Simulation summary

formula; system; functional; remark; result
H at an O vacancy site in amorphous Ga Sn oxide with Ga and Sn in the atomic ratio 1:1; mean over sites; HSE06 hybrid DFT; "a learned potential made the glass; not checked against measurements; leaves out levels buried in the valence band, so may be too shallow; some of its traps are shallow in r2SCAN, and may ionise in a larger cell"; filled Kohn-Sham defect level relative to the conduction band minimum (charge -1) -0.84 eV
interstitial H in a non-crystalline In-Ga-Sn mixed oxide (In:Ga:Sn = 1:1:1 by moles of metal); mean over sites; HISS; "a learned potential made the glass; not checked against measurements; leaves out levels buried in the valence band, so may be too shallow; some of its traps are shallow in r2SCAN, and may ionise in a larger cell"; filled Kohn-Sham defect level relative to the conduction band minimum (charge -1, as a hydroxyl beside two trapped electrons) -1.45 eV
O vacancy in amorphous In–Sn–O with a cation ratio In:Sn of 5:1; mean over sites; HSE06 (relaxed in HSE06); "a learned potential made the glass; probably too shallow; leaves out levels buried in the valence band, so may be too shallow; some of its traps are shallow in r2SCAN, and may ionise in a larger cell"; filled Kohn-Sham defect level relative to the conduction band minimum (charge 0) -0.80 eV
O vacancy occupied by a single H atom in amorphous In-Ga-Sn-O (In:Ga:Sn = 4:1:1); mean over sites; DD-PBE0; "a learned potential made the glass; not checked against measurements; leaves out levels buried in the valence band, so may be too shallow; some of its traps are shallow in r2SCAN, and may ionise in a larger cell"; filled Kohn-Sham defect level relative to the conduction band minimum (charge -1) -1.36 eV
an O vacancy holding one H in amorphous In-Sn oxide (In:Sn = 9:1); mean over sites; HSE06 (relaxed in HSE06); "a learned potential made the glass; not checked against measurements; leaves out levels buried in the valence band, so may be too shallow; some of its traps are shallow in r2SCAN, and may ionise in a larger cell"; filled Kohn-Sham defect level relative to the conduction band minimum (charge -1) -0.57 eV
V_O in a-Al-Sn-Zn-O (Al:Sn:Zn = 1:2:4); mean over sites; HISS; "a learned potential made the glass; leaves out levels buried in the valence band, so may be too shallow"; filled Kohn-Sham defect level relative to the conduction band minimum (charge 0) -2.00 eV